Compound  Case  Method  Remark  Ideal tensile strength (the highest normal stress) [GPa]
ideal, defect-free fcc Cu  normal tension on (114) at 0 K, lateral lattice clamped, no shear, smallest repeating cell (slip-free)  RPBE  not checked against measurements  18.1